First-principles data

- Li4Cu3Cr3Sb2O16 [No. 8]: r2SCAN+U mean Bader basin volume (Li) 2.9 Å³, mean Bader basin volume (Cu) 8.0 Å³, mean Bader basin volume (Cr) 7.4 Å³, mean Bader basin volume (Sb) 9.3 Å³, mean Bader basin volume (O) 12.8 Å³
- NiFe2Br8 [No. 12]: r2SCAN+U+rVV10 nearest neighbours (Fe–Br) 2.29 Å, nearest neighbours (Ni–Br) 2.56 Å
- Cs3YBi2S6 [C2/m]: r2SCAN shifted to the HSE06 gap + SOC refractive index at long wavelengths 2.60, electronic permittivity 6.78, refractive index at 589 nm 2.97, birefringence at long wavelengths 0.206, birefringence at 589 nm 0.360, onset of direct absorption at 1 per μm 2.41 eV
- SrCaCu2Ge2 [No. 164]: r²SCAN magnetisation 0.040 T, spin polarisation at Fermi level -50 %
- La3Ir2Ge3 [No. 63]: r²SCAN states at Fermi level with spin-orbit coupling 0.65 per eV per atom
- A15 V3Ni: r²SCAN log moment slope with log volume 7.33, hydrostatic bulk modulus 202 GPa
- C9H14Br4 [No. 2]: r2SCAN+rVV10 distance to the next valence band 0.00 eV
- Ti4CuZn5 [No. 123]: r²SCAN volume 14.8 Å³ per atom
- MnGaAlSe4 [No. 82]: r2SCAN+rVV10 electron mass (in the ab plane) 1.8 m_e, electron mass (along c) 0.95 m_e
- ScZrNS [No. 160]: r²SCAN calculated band gap 0.00 eV
- La8RuSn2 [C2/m]: r²SCAN states at the Fermi level per eV per atom of its element (La 5d) 1.03, states at the Fermi level per eV per atom of its element (La 4f) 0.13, states at the Fermi level per eV per atom of its element (Ru 4d) 0.55, states at the Fermi level per eV per atom of its element (Sn 5s) 0.026, states at the Fermi level per eV per atom of its element (Sn 5p) 0.14
- MgPd2Si [No. 62]: r²SCAN resistivity times mean free path along worst axis 17.0 ×10⁻¹⁶ Ω m²
- Ir [No. 166]: r²SCAN states at Fermi level with spin-orbit coupling 0.83 per eV per atom, cohesive energy with spin-orbit coupling 6.22 eV/atom [expt.: Ir (fcc, Fm-3m): cohesive energy 665.3 kJ/mol (sublimation enthalpy at 298 K)]
- LaAu2Zn6 [P4/mmm]: r²SCAN field gradient Vzz (La) 8.41 ×10²¹ V/m², field gradient's asymmetry (La) 0.00, quadrupole coupling size (La) 41.9 MHz, highest NQR line (La) 8.97 MHz
- SrCoOSe [No. 186]: r²SCAN bulk over shear modulus 2.04, longitudinal sound speed 4.59 km/s, transverse sound speed 2.50 km/s, mean sound speed 2.79 km/s, Debye temperature 306 K, minimum lattice thermal conductivity 0.72 W/(m K)
- Ca2Au5Zn5 [Pmmm]: r²SCAN formation energy -0.49 eV per atom
- quadruple perovskite NaCu3V4O12: r²SCAN field gradient Vzz (Na) 0.00 ×10²¹ V/m², field gradient Vzz (Cu) -5.87 ×10²¹ V/m², field gradient's asymmetry (Cu) 0.11, quadrupole coupling size (Cu) 31.2 MHz, highest NQR line (Cu) 15.6 MHz, field gradient Vzz (V) 1.33 ×10²¹ V/m²
- Ba2Zn2Ge [No. 12]: r²SCAN electrons per atom (filled shells, Ge 4p) 4.3, band centre from the Fermi level (filled shells, Ge 4p) -1.72 eV
- V6CoAu [No. 200]: r²SCAN bulk modulus 176 GPa
- Ni7GaSb2 [No. 139]: r²SCAN absorption of a small sphere in water (400 to 700 nm) 21 μm²/μm³, absorption of a small sphere in water (700 to 1350 nm) 3.4 μm²/μm³
- C20H20CdN2O8 [P-1]: r2SCAN+rVV10 hole density of states mass 11 m_e, effective density of valence states at 300 K 9.4e+20 per cm³, distance to the next valence band 0.90 eV
- Ba3Ge2B6O16 [No. 2]: r²SCAN elastic constant (C44) 38.4 GPa, elastic constant (C55) 60.7 GPa, elastic constant (C66) 31.7 GPa, elastic constant (C14) -3.9 GPa, elastic constant (C15) 2.7 GPa, elastic constant (C16) -1.1 GPa
- TiPd3In2 [No. 65]: r²SCAN interband ε2 (3 eV) 14, interband ε2 (5 eV) 9.2
- PdCuGa2 [P4/mmm]: r²SCAN field gradient Vzz (Pd) -1.34 ×10²¹ V/m², field gradient's asymmetry (Pd) 0.00, quadrupole coupling size (Pd) 21.3 MHz, highest NQR line (Pd) 6.40 MHz, field gradient Vzz (Cu) -2.05 ×10²¹ V/m², field gradient's asymmetry (Cu) 0.00